Computed values

Ruddlesden-Popper-type Sr4Hf3O10, (001) film biaxially strained by -2%, P21/c structure, indexed on the parent RP cell with a ≤ b, single domain, clamped at constant strain, 0 K
functional: LDA
remark: not checked against measurements; the Ruddlesden-Popper cell can't hold tilts that may lower it
out-of-plane εr between E = −1 and +1 MV/cm: 18.7
P(1 MV/cm) − P(0) along the film normal: 1.57 μC/cm2
electrostatic energy density stored at 1 MV/cm along the film normal: 0.78 J/cm³

initially bare Al(111), then modified (added O: 3.6 per nm²), recoil ejection of Al from the surface, kick along the outward normal to the Al atom, which has 6 Al-Al and 2 Al-O bonds to the surface and lies 0.61 Å below the highest atom, 0.83 nm² cell at 0 K, one trajectory after a recoil of 6.779 eV
functional: r2SCAN molecular dynamics
mag. moment on the Al (atomic spheres, 66.47 fs): 0.00 μB
mag. moment on the Al (atomic spheres, 83.8 fs): 0.00 μB
mag. moment on the Al (atomic spheres, 104.8 fs): 0.10 μB
mag. moment on the Al (atomic spheres, 128.79 fs): 0.10 μB

orthorhombic Hf0.5Zr0.5O2(100) on amorphous SiO2, Zr atom (bonded to 1 H at 1.88 Å and 8 O at 2.11 to 2.62 Å; bonded to the added H; 4.0 Å into the orthorhombic Hf0.5Zr0.5O2 from the interface) at interstitial H (charge -1; 4.2 Å into the orthorhombic Hf0.5Zr0.5O2 from the interface) in a stack
functional: r2SCAN ΔSCF on HSE06 geometries
remark: atoms' shifts narrowly missed their lab check; one small model of the interface; the alloy is an ordered stand-in
chemical shift of the Zr 3d line relative to its mean in defect-free orthorhombic Hf0.5Zr0.5O2: -0.42 eV

clean GaN(10-10) slab, band of the Ga-Cl stretch of Cl bonded to Ga (one mode per cell) at the reacting site after the step HfCl4 → HfCl3* + Cl*, slab model with a cell area of 1.0 nm²
functional: r2SCAN+rVV10
remark: the product may have lower forms; less sure, as it couples to atoms that were held
harmonic normal-mode frequency: 375 cm^-1

the aqueous conversion of [Ti(C2H3O2)(H2O)5]²⁺ (pentagonal bipyramidal, doublet, ligand bound by 2 carboxyl O) to [Ti(C2H3O2)(H2O)5]²⁺ (octahedral, doublet, ligand bound by 1 carboxyl O), ligand, in any protonation state: acetate
functional: r2SCAN-D4/SMD//B3LYP-D4 with no outer waters
remark: not checked against measurements
ΔG°(25 °C): 2.0 kJ mol⁻¹

cobalt migration along a Σ5 [001](310) symmetric tilt grain boundary of bcc-Nb
functional: PBEsol
remark: the same calculation in r2SCAN missed its lab check; metastable, as the host can rebuild around the defect
activation energy Q for diffusion parallel to [001], incl. any defect formation: 0.13 eV
activation energy Q for diffusion parallel to [1-30], incl. any defect formation: 0.13 eV
activation energy in the easiest direction minus the bulk value: -2.12 eV
Qgb,min − Q_bulk + E_seg: -2.29 eV

cubic W (space group #223), S–vacancy complex, most stable of the inequivalent W sites, vacancies equilibrated, in H2S/H2 at 1 bar each, assuming no compound precipitates
functional: RPBE on rescaled r2SCAN geometries
remark: not checked against measurements
log₁₀ solubility of S (S/host atomic ratio) at 100 °C: -34.5
log₁₀ solubility of S (S/host atomic ratio) at 400 °C: -20.0
log₁₀ solubility of S (S/host atomic ratio) at 800 °C: -13.1

cubic Ni3Si (space group #221), L1_2 phase, under uniaxial tensile stress along [111]
functional: RPBE
remark: past the first instability in r2SCAN
true stress at 25% tensile strain: 28.3 GPa
true stress at 27.5% tensile strain: 27.9 GPa
true stress at 30% tensile strain: 27.3 GPa

amorphous Ga-Zn mixed oxide with a molar Ga-to-Zn ratio of 1:1, Zn atom (bonded to 3 O at 1.90 to 1.94 Å), defect-free, melt-quenched sample 5
functional: r2SCAN with semicore states
remark: such values missed their lab check; a learned potential made the glass
C_Q(⁶⁷Zn): 51.7 MHz

hydrolysis of SiH(GeH3)(OH)–GeH3 (a cluster mimicking SiGe) at the Si–Ge bond promoted by H3PO4(aq), adduct-free direct pathway, 1 M etchant, 3 added explicit waters
functional: PBE0-D3(BJ)/SMD//B3LYP-D4
remark: this method missed its lab check
free energy of the pre-reaction complex with respect to the isolated reactants at 25 °C: 9.9 kJ mol⁻¹
Gibbs free energy of the first transition state (Si–O formation, Si–Ge cleavage and H transfer) relative to the separated reactants at 25 °C: 92.5 kJ mol⁻¹
ΔG of the intermediate vs. separated reactants (bond broken, new group bound to the center, 25 °C): 78.2 kJ mol⁻¹
ΔG(separated reactants → TS2) at 25 °C with 2 H transfers in TS2: 73.5 kJ mol⁻¹
G(product complex) − G(separated reactants) at 25 °C: -44.1 kJ mol⁻¹

the reaction Ru(CH2CHCH2)2(cod)* + O* → Ru(cyclo[CCH2CH2CHCHCH2CH2CH])(CH2CHCH2)2* + OH* on Ru(0001) precovered with 7.5 O per nm², 1.59 nm² cell, cod: 1,5-cyclooctadiene
functional: rev-vdW-DF2
remark: this method missed its lab check on clean surfaces' barriers; the barrier may be too high, as the path starts above the reactants' lowest state
transition-state energy relative to the separately adsorbed reactants: 1.93 eV

antipolar Pbca Hf0.5Zr0.5O2 (001) slab in vacuum (6 cation layers), indexed on a 10.0 × 5.2 × 5.1 Å cell, Hf and Zr in alternate planes, bare, doped with 1 Si for Hf per 53 Å² cell, dopants in the middle layers
functional: r2SCAN+rVV10
remark: not checked against measurements
effective coordination number averaged over Si sites: 4.9
average nearest-neighbor bond length of Si: 1.778 Å
average q_Bader(Si): 3.20 e
average change in host bond vectors far from the dopant sites: 0.05 Å

amorphous In-Ga oxide (In:Ga = 1:5), Ga atom (bonded to 4 O; 2.62 Å from the defect) at interstitial H (charge +1; as a hydroxyl; nearest metals Ga at 2.5 Å, Ga at 2.6 Å, In at 2.7 Å, Ga at 3.2 Å and Ga at 3.4 Å)
functional: r2SCAN
remark: not checked against measurements; a learned potential made the glass; includes a lasting rearrangement of the glass; without the cell's charged background, about 0.2 eV higher per unit of positive charge; with the core hole its sign may differ
Ga 1s BE shift (initial state only) vs. mean Ga BE of the defect-free film: -0.12 eV
defect-induced initial-state shift in the Ga 1s binding energy of the same atom: 0.09 eV

cubic Ag (space group #225), Rh_Ag center
functional: PBEsol on r2SCAN geometries
remark: not checked against measurements
dissolution energy of Rh, referenced to bulk Rh: 0.60 eV

bare Si(111), with adatoms and rest atoms (2×2), O atom (in ClMoO2; bonded to Mo, and to Si of the surface; one of 2 alike) of reacted MoO2Cl2 (split into ClMoO2 (on Si) and Cl (on Si)), θ = 0.65 nm⁻²
functional: r2SCAN+rVV10
remark: the real surface's full reconstruction is left out; other products may be lower
bonded O–Mo distance: 1.91 Å
interatomic distance of the O-Si bond (adsorbate to substrate): 1.70 Å
z coordinate relative to the highest non-hydrogen atom of the slab without adsorbate: 0.4 Å

zinc-blende GaAs (space group #216), H_i–V_Ga center, μ_tot(q = 0) = 2 μB, μ_tot(q = -1) = 1 μB
functional: DD-r2SCAN
remark: the spin is unsure
mass-weighted lattice relaxation ΔQ between the 0 and -1 charge states: 2.99 amu^½ Å
largest atomic displacement between the 0 and -1 charge states: 0.22 Å

amorphous In-Zn mixed oxide with a molar In-to-Zn ratio of 2:1, O atom (bonded to 3 In and 1 Zn; 3.16 Å from the defect) at an O vacancy holding two H (charge 0; as two H on metals; the missing O was bonded to 1 In and 2 Zn; nearest metals Zn at 2.0 Å, In at 2.1 Å, Zn at 2.3 Å, In at 3.4 Å and In at 3.4 Å)
functional: HSE06 on r2SCAN geometries
remark: such values missed their lab check; a learned potential made the glass
¹⁷O quadrupolar coupling constant C_Q: 3.21 MHz

the gas-phase protolysis Ni(CH2CHCH2)2 + CH3C(O)OH → Ni(CH2CHCH2)(CH3C(O)O) + CH3CHCH2
functional: ωB97X-D3(BJ)
molar reaction entropy ΔrS at T = 298 K and p = 1 bar: 15.9 J/(mol K)
ZPE contribution to the enthalpy of reaction: -1.8 kJ mol⁻¹

a shorted capacitor of wurtzite Al0.67Sc0.33N (0001) between Mo(110) electrodes, 8 cation planes thick, ordered alloy with zigzag chains of the rarer cation, bcc Mo strained to fit the film, abrupt single-domain model, with W in place of the metal of the electrode's first plane at its top interface, polarized toward the top interface
functional: RPBE on r2SCAN+rVV10 geometries
remark: the same calculation in HSE06 missed its lab check
Schottky barrier for electrons ΦBn (P away from the contact): 0.95 eV
electron barrier Φe at the interface with positive bound polarization charge: 1.34 eV
p-type SBH (polarization away from the interface): 2.06 eV
Schottky barrier for holes ΦBp (P toward the contact): 1.67 eV

gas-phase dissociative ionization e⁻ + Ti(NMe2)3(SMe) → Ti(NMe2)3 + SMe⁺ (rearranged) + 2 e⁻
functional: r2SCAN-D4//ωB97X-D3(BJ)
remark: not checked against measurements
thermodynamic energy threshold E_thr at 0 K: 11.45 eV

melt-quenched amorphous InGaZnO4 (quench rate 3 K/ps), O atom (bonded to 2 Ga and 2 Zn; 3.67 Å from the defect) at interstitial H (charge +1; as a hydroxyl; nearest metals Ga at 2.4 Å, Zn at 2.5 Å, In at 2.9 Å, Zn at 3.0 Å and Ga at 3.3 Å)
functional: HSE06 on r2SCAN geometries
remark: such values missed their lab check; a learned potential made the glass; the sign means little, as η is near 1
¹⁷O quadrupolar coupling constant C_Q: 3.40 MHz

Cl diffusion along the Σ5 (001) twist GB in fcc Rh
functional: PBEsol
remark: the same calculation in r2SCAN missed its lab check; may depend on the cell's width
ΔE_seg (reference: most stable solute site in bulk Rh, negative = segregation favored): -1.47 eV

α-quartz SiO2, F_i–Mg_Si center, global-minimum configuration found for each charge state
functional: HSE06
remark: the supercell may bias an open shell's anisotropy; not checked against measurements
variation in defect formation energy with Fermi level at the top of the valence band, charge state -2, isotropic volume change of -1.5%: 72 meV
variation in defect formation energy with Fermi level at the top of the valence band, charge state -2, isotropic volume change of +1.5%: -71 meV
change in defect formation energy at -2% biaxial strain in the (001) plane for charge state -2, with the Fermi level at the VBM: 190 meV
change in defect formation energy at -1% strain under uniaxial stress along [100] for charge state -2, most favorable orientation, Fermi level at the VBM: 23 meV
change in defect formation energy at +1% strain under uniaxial stress along [100] for charge state -2, most favorable orientation, Fermi level at the VBM: -93 meV

W/o-Hf0.5Zr0.5O2/W stack in short circuit ((001)-oriented Pca2_1 film, (110)-oriented metal), single-domain ordered alloy 8 cation planes thick, atomically sharp interfaces, body-centered cubic tungsten strained to the film, top contact with scandium replacing every outermost cation and 1/2 oxygen removed per replaced cation, polarization measured from cubic fluorite and directed toward that contact
functional: PBEsol on r2SCAN+rVV10 geometries
remark: not checked against measurements; the film became distorted at an interface
electric field across the film thickness (negative when opposing the polarisation): -3.0 MV/cm

cubic In2O3, F_i–Ga_In center, charge 0, spin 1/2, on the In site with 6 O at a mean 2.18 Å, about C1 symmetry, nucleus: Ga with 6 O at 1.93 to 2.12 Å, part of the defect, 1.95 Å from the atom with the most spin
functional: HSE06
remark: the isotropic part lacks core polarization
isotropic hf interaction constant a of ⁶⁹Ga: -90.1 MHz
anisotropic part (A∥ − a_iso)/2 of the ⁶⁹Ga hyperfine interaction: -1.06 MHz

alpha-CaF2, Sr_Ca center, best-case growth conditions for incorporation, μ_Sr = 0 eV and μ_Ca = -0.02 eV with the elemental standard states as zero
functional: r2SCAN with HSE06 band edges
remark: not checked against measurements
ΔEf(q = 0) with the Fermi energy at the VBM: 0.19 eV
ΔHf (EF = E_VBM + Eg/2): 0.19 eV

cubic Mo (space group #229), decohesion at a (100) layer of silver atoms substituting for molybdenum, Ag areal density 2.52 nm⁻², i.e. 1 per 4 in-plane primitive cells, uncharged cell, interlayer spacing 1.58 Å at the cut
functional: r2SCAN+rVV10 on r2SCAN geometries
remark: not checked against measurements; r2SCAN probably overstates the clean faces' magnetism
Griffith work of fracture after relaxation (both fracture surfaces together): 6.34 J/m2

orthorhombic LuSi (space group #63), V_Lu–N_i center, in a hole beside the vacant site
functional: PBEsol
remark: not checked against measurements; probably only metastable against splitting into two defects
formation energy above that of the most favorable N site, at the Lu-rich extreme where the formation energy of a native defect falls to zero: 5.53 eV
formation energy above that of the most favorable N site, at the Si-rich extreme where the formation energy of a native defect falls to zero: 1.22 eV
E_f − E_f,min for N sites at mid-range chemical potentials: 2.99 eV

2H-MoSe2 (P63/mmc) with Sb on 1% of the Se sites (3.2×10²⁰ cm⁻³), bulk layered crystal, periodic array of neutral dopants, at the undoped r2SCAN+rVV10 lattice, no spin-orbit coupling
functional: r2SCAN on r2SCAN+rVV10 geometries
remark: the same calculation in HSE06 missed its lab check
calculated change in Eg with doping (host-like valence edge to host-like conduction edge): -0.026 eV

(44-83) TB in TaN (WC structure)
functional: PBEsol + Landauer transport
remark: the same calculation in r2SCAN missed its lab check on pure metals' clean boundaries; a lower structure may exist; sensitive to the cell, as the crystal has few channels; its magnetic state is unsure
AR_↑: 79.3 fΩ m²
specific resistance for spin-down electrons: 79.3 fΩ m²

free-standing rutile (P42/mnm) GeO2(001) slab with 10 cation layers, 2×2 in-plane cell, uptake of 8 H2O per face per 78 Å²
functional: r2SCAN+rVV10
remark: not checked against measurements
cation layer 1–2 spacing (surface layer = 1, avg. of both sides): 1.493 Å
cation layer 2–3 spacing (surface layer = 1, avg. of both sides): 1.415 Å
cation layer 3–4 spacing (surface layer = 1, avg. of both sides): 1.452 Å
cation layer 4–5 spacing (surface layer = 1, avg. of both sides): 1.429 Å
cation layer 5–6 spacing (surface layer = 1, avg. of both sides): 1.445 Å

O-deficient La-doped monoclinic Hf0.5Zr0.5O2 (P21/c), 6.25% of cations replaced by La, 1.56% of O sites vacant to balance the dopant and 1.56% more vacant and uncompensated, unstressed, disorder represented by a single Hf15Zr15La2O62 quasirandom cell
functional: LDA
remark: not checked against measurements
calculated energy gap (counting any defect levels): 0.2 eV